Computed values

HSE06 on r²SCAN geometries run on amorphous ternary oxide containing gallium and zinc in a mole ratio of 5 to 1, O atom (bonded to 3 Ga at 1.82 to 1.97 Å), sample 4, generated by quenching, no defect introduced (remark: such values missed their lab check; a learned potential made the glass) finished: ¹⁷O quadrupolar coupling constant C_Q = 4.97 MHz
HSE06 on r²SCAN geometries run on amorphous In-Ga-Zn oxide (In:Ga:Zn = 3:1:1), O atom (bonded to 3 In and 1 Ga at 1.94 to 2.26 Å), defect-free, quenched sample 5 (remark: such values missed their lab check; a learned potential made the glass) finished: ¹⁷O quadrupolar coupling constant C_Q = 2.47 MHz
HSE06 on r²SCAN geometries run on amorphous ternary oxide containing indium and zinc in a mole ratio of 1 to 2, O atom (bonded to 3 In and 2 Zn at 2.02 to 2.42 Å), sample 4, generated by quenching, no defect introduced (remark: such values missed their lab check; a learned potential made the glass) finished: ¹⁷O quadrupolar coupling constant C_Q = -2.48 MHz
DFT (r2SCAN) run on amorphous In-Ga-Zn oxide (In:Ga:Zn = 3:2:1), O atom (bonded to 3 In and 1 Zn; 3.98 Å from the defect) at interstitial H (charge +1; as a hydroxyl; nearest metals Ga at 2.5 Å, In at 2.6 Å, In at 2.8 Å, In at 3.1 Å and In at 3.3 Å) (remark: such values missed their lab check; a learned potential made the glass) finished: ¹⁷O quadrupolar coupling constant C_Q = -2.38 MHz, electric field gradient asymmetry parameter = 0.56
DFT (r2SCAN) run on amorphous InGaZnO_x (In/Ga/Zn molar ratio 2/1/3), O atom (bonded to 1 In and 2 Ga; 2.81 Å from the defect) at interstitial H (charge +1; as a hydroxyl; nearest metals Ga at 2.4 Å, In at 2.5 Å, Zn at 2.6 Å, Zn at 2.7 Å and In at 3.2 Å) (remark: such values missed their lab check; a learned potential made the glass; includes a lasting rearrangement of the glass) finished: ¹⁷O quadrupolar coupling constant C_Q = 5.07 MHz, electric field gradient asymmetry parameter = 0.26
DFT (r2SCAN) run on amorphous ternary oxide containing gallium and zinc in a mole ratio of 1 to 5, O atom (bonded to 4 Zn at 1.93 to 2.10 Å), sample 3, generated by quenching, no defect introduced (remark: such values missed their lab check; a learned potential made the glass) finished: ¹⁷O quadrupolar coupling constant C_Q = -2.30 MHz, electric field gradient asymmetry parameter = 0.53
LAK on r²SCAN geometries run on amorphous InGaZnO_x (In/Ga/Zn molar ratio 2/1/1), O atom (bonded to 2 In and 2 Zn; 2.58 Å from the defect) at an O vacancy with one H 2.6 Å away (charge -1; as H on metal; the missing O was bonded to 1 In, 1 Ga and 2 Zn; the metals nearest to the vacant site are Ga at 1.6 Å, In at 1.7 Å, Zn at 2.2 Å, Zn at 2.3 Å and Zn at 3.6 Å) (remark: such values missed their lab check; a learned potential made the glass; metals trap two of the electrons, and in HSE06 such forms are almost never as stable as charge +1) finished: ¹⁷O quadrupolar coupling constant C_Q = -2.22 MHz
HSE06 on r²SCAN geometries run on amorphous ternary oxide containing gallium and zinc in a mole ratio of 2 to 1, O atom (bonded to 3 Ga at 1.80 to 2.04 Å), sample 6, generated by quenching, no defect introduced (remark: such values missed their lab check; a learned potential made the glass) finished: ¹⁷O quadrupolar coupling constant C_Q = 6.05 MHz
DFT (r2SCAN) run on amorphous InGaZnO_x (In/Ga/Zn molar ratio 1/2/1), O atom (bonded to 1 In and 2 Ga; 3.78 Å from the defect) at interstitial H (charge -1; as a hydroxyl; nearest metals Ga at 2.5 Å, In at 2.7 Å, In at 3.0 Å, Ga at 3.1 Å and Zn at 3.1 Å) (remark: such values missed their lab check; a learned potential made the glass; it may ionize in a larger cell; metals trap two of the electrons, and in HSE06 such forms are almost never as stable as charge +1) finished: ¹⁷O quadrupolar coupling constant C_Q = 5.33 MHz, electric field gradient asymmetry parameter = 0.81
DFT (r2SCAN) run on amorphous ternary oxide containing indium and zinc in a mole ratio of 2 to 1, O atom (bonded to 3 In and 1 Zn; 3.91 Å from the defect) at an O vacancy (charge +2; the missing O was bonded to 1 In and 3 Zn; nearest metals Zn at 1.9 Å, Zn at 2.3 Å, Zn at 2.4 Å, In at 2.5 Å and In at 3.3 Å) (remark: such values missed their lab check; a learned potential made the glass) finished: ¹⁷O quadrupolar coupling constant C_Q = -2.18 MHz, electric field gradient asymmetry parameter = 0.47
HSE06 on r²SCAN geometries run on amorphous InGaZnO₄ quenched at 270 K/ps, O atom (bonded to 2 In and 1 Ga; 3.28 Å from the defect) at an O vacancy with one H 4.0 Å away (charge -1; as H on metal; the missing O was bonded to 2 In and 1 Ga; the metals nearest to the vacant site are Zn at 1.7 Å, In at 2.0 Å, In at 2.5 Å, Zn at 3.0 Å and Ga at 3.5 Å) (remark: such values missed their lab check; a learned potential made the glass; it may ionize in a larger cell; metals trap two of the electrons, and in HSE06 such forms are almost never as stable as charge +1) finished: ¹⁷O quadrupolar coupling constant C_Q = 5.94 MHz
HSE06 on r²SCAN geometries run on amorphous ternary oxide containing indium and gallium in a mole ratio of 1 to 2, O atom (bonded to 2 In and 1 Ga at 1.78 to 2.22 Å), sample 8, generated by quenching, no defect introduced (remark: such values missed their lab check; a learned potential made the glass) finished: ¹⁷O quadrupolar coupling constant C_Q = 5.88 MHz
DFT (r2SCAN) run on amorphous InGaZnO_x (In/Ga/Zn molar ratio 1/4/1), O atom (bonded to 1 In and 2 Ga; 3.69 Å from the defect) at an O vacancy holding one H (charge -1; as H on metal; the missing O was bonded to 1 In and 2 Ga; nearest metals Ga at 1.8 Å, Ga at 2.0 Å, In at 2.5 Å, Zn at 3.3 Å and Ga at 3.4 Å) (remark: such values missed their lab check; a learned potential made the glass; it may ionize in a larger cell; metals trap two of the electrons, and in HSE06 such forms are almost never as stable as charge +1) finished: ¹⁷O quadrupolar coupling constant C_Q = 6.39 MHz, electric field gradient asymmetry parameter = 0.52
DFT (r2SCAN) run on amorphous InGaZnO_x (In/Ga/Zn molar ratio 2/3/1), O atom (bonded to 1 In, 1 Ga and 1 Zn; 3.21 Å from the defect) at interstitial H (charge -1; as a hydroxyl; nearest metals Zn at 2.4 Å, Zn at 2.5 Å, In at 2.6 Å, Ga at 2.9 Å and Ga at 3.3 Å) (remark: such values missed their lab check; a learned potential made the glass; metals trap two of the electrons, and in HSE06 such forms are almost never as stable as charge +1; includes a lasting rearrangement of the glass) finished: ¹⁷O quadrupolar coupling constant C_Q = 4.41 MHz, electric field gradient asymmetry parameter = 0.62
LAK on r²SCAN geometries run on amorphous ternary oxide containing gallium and zinc in a mole ratio of 1 to 1, O atom (bonded to 3 Zn; to 1 Ga and 2 Zn without the defect; 1.54 Å from the defect) at interstitial H (charge -1; as a hydroxyl; nearest metals Zn at 2.2 Å, Zn at 2.3 Å, Zn at 2.4 Å, Zn at 2.5 Å and Zn at 2.8 Å) (remark: such values missed their lab check; a learned potential made the glass; metals trap two of the electrons; includes a lasting rearrangement of the glass) finished: ¹⁷O quadrupolar coupling constant C_Q = 2.66 MHz
DFT (r2SCAN) run on amorphous ternary oxide containing indium and zinc in a mole ratio of 5 to 1, O atom (bonded to 3 In and 1 Zn; 2.31 Å from the defect) at interstitial H (charge -1; as H on metal; nearest metals In at 1.8 Å, In at 2.2 Å, In at 2.8 Å, In at 3.0 Å and In at 3.3 Å) (remark: such values missed their lab check; a learned potential made the glass; the structure isn't a minimum in HSE06; usually not the lowest form at this charge) finished: ¹⁷O quadrupolar coupling constant C_Q = 4.35 MHz, electric field gradient asymmetry parameter = 0.49
HSE06 on r²SCAN geometries run on amorphous Ga₂O₃ (a-Ga₂O₃), O atom (bonded to 3 Ga; 2.61 Å from the defect) at an O vacancy (charge 0; the missing O was bonded to 3 Ga; nearest metals Ga at 1.4 Å, Ga at 1.5 Å, Ga at 2.8 Å, Ga at 3.2 Å and Ga at 3.3 Å) (remark: such values missed their lab check; a learned potential made the glass) finished: ¹⁷O quadrupolar coupling constant C_Q = 6.26 MHz
HSE06 on r²SCAN geometries run on amorphous In-Ga oxide (In:Ga = 2:1), O atom (neighbours In at 2.04 Å (which has 5 O), In at 2.09 Å (6 O), In at 2.13 Å (5 O); 2.42 Å from the defect) at interstitial H (charge -1; as H on metal; nearest metals In at 1.8 Å, In at 2.0 Å, In at 3.0 Å, In at 3.4 Å and Ga at 3.5 Å) (remark: such values missed their lab check; a learned potential made the glass; usually not the lowest form at this charge; includes a lasting rearrangement of the glass) finished: ¹⁷O quadrupolar coupling constant C_Q = 7.05 MHz, electric field gradient asymmetry parameter = 0.17
DFT (r2SCAN) run on amorphous ternary oxide containing indium and gallium in a mole ratio of 1 to 5, O atom (bonded to 3 Ga; 3.98 Å from the defect) at interstitial H (charge -1; as a hydroxyl; nearest metals Ga at 2.5 Å, Ga at 2.5 Å, Ga at 2.6 Å, Ga at 2.6 Å and Ga at 3.0 Å) (remark: such values missed their lab check; a learned potential made the glass; metals trap two of the electrons, and in HSE06 such forms are almost never as stable as charge +1) finished: ¹⁷O quadrupolar coupling constant C_Q = 4.21 MHz, electric field gradient asymmetry parameter = 0.57
DFT (r2SCAN) run on amorphous In-Ga-Zn oxide (In:Ga:Zn = 1:3:2), O atom (bonded to 1 Ga and 3 Zn; 2.83 Å from the defect) at an O vacancy (charge 0; the missing O was bonded to 1 Ga and 3 Zn; nearest metals Zn at 1.2 Å, Ga at 1.4 Å, Zn at 3.0 Å, Zn at 3.2 Å and Ga at 3.2 Å) (remark: such values missed their lab check; a learned potential made the glass; includes a lasting rearrangement of the glass) finished: ¹⁷O quadrupolar coupling constant C_Q = -2.53 MHz, electric field gradient asymmetry parameter = 0.58
DFT (r2SCAN) run on amorphous ternary oxide containing indium and zinc in a mole ratio of 1 to 1, O atom (bonded to 2 In and 1 Zn at 1.85 to 2.08 Å), sample 5, generated by quenching, no defect introduced (remark: such values missed their lab check; a learned potential made the glass) finished: ¹⁷O quadrupolar coupling constant C_Q = 3.45 MHz, electric field gradient asymmetry parameter = 0.75
HSE06 on r²SCAN geometries run on amorphous In-Zn oxide (In:Zn = 1:5), O atom (bonded to 1 In and 3 Zn at 1.95 to 2.21 Å), defect-free, quenched sample 4 (remark: such values missed their lab check; a learned potential made the glass) finished: ¹⁷O quadrupolar coupling constant C_Q = 2.88 MHz
HSE06 on r²SCAN geometries run on amorphous InGaZnO_x (In/Ga/Zn molar ratio 1/3/6), O atom (bonded to 1 Ga and 3 Zn; 2.42 Å from the defect) at interstitial H (charge +1; as a hydroxyl; nearest metals Zn at 2.3 Å, Zn at 2.4 Å, Ga at 2.5 Å, Zn at 2.6 Å and Ga at 2.7 Å) (remark: such values missed their lab check; a learned potential made the glass; the sign means little, as η is near 1) finished: ¹⁷O quadrupolar coupling constant C_Q = 2.77 MHz
LAK on r²SCAN geometries run on amorphous In-Ga oxide (In:Ga = 3:1), O atom (bonded to 2 In and 1 Ga; to 3 In and 1 Ga without the defect; 3.21 Å from the defect) at interstitial H (charge -1; as H on metal; nearest metals In at 1.8 Å, In at 1.9 Å, In at 3.0 Å, In at 3.1 Å and In at 3.1 Å) (remark: such values missed their lab check; a learned potential made the glass; usually not the lowest form at this charge) finished: ¹⁷O quadrupolar coupling constant C_Q = 2.80 MHz
LAK on r²SCAN geometries run on amorphous ternary oxide containing indium and zinc in a mole ratio of 1 to 3, O atom (bonded to 1 In and 3 Zn; 3.48 Å from the defect) at an O vacancy holding one H (charge -1; as H on metal; the missing O was bonded to 3 In and 1 Zn; nearest metals In at 1.6 Å, In at 2.0 Å, Zn at 2.3 Å, In at 2.7 Å and In at 3.6 Å) (remark: such values missed their lab check; a learned potential made the glass; it may ionize in a larger cell; metals trap two of the electrons, and in HSE06 such forms are almost never as stable as charge +1) finished: ¹⁷O quadrupolar coupling constant C_Q = 3.71 MHz
HSE06 on r²SCAN geometries run on amorphous ternary oxide containing gallium and zinc in a mole ratio of 1 to 2, O atom (bonded to 1 Ga and 2 Zn at 1.84 to 1.89 Å), sample 7, generated by quenching, no defect introduced (remark: such values missed their lab check; a learned potential made the glass) finished: ¹⁷O quadrupolar coupling constant C_Q = 4.75 MHz